Calculated properties

adsorbed O2 on Rh(211) with preadsorbed Cl at 5.6 atoms/nm², 1.07 nm² cell
functional: rev-vdW-DF2
remark: this method missed its lab check on clean surfaces; an adsorbed state may be short-lived; it may split as it lands
change in adsorption energy from the clean surface (positive if weaker): 1.13 eV